Simulation summary

Compound	Method	ΦBn [eV]
MgO(110) (rock salt structure) with a Co(0001) overlayer	r2SCAN+rVV10 with HSE06 band edges	2.95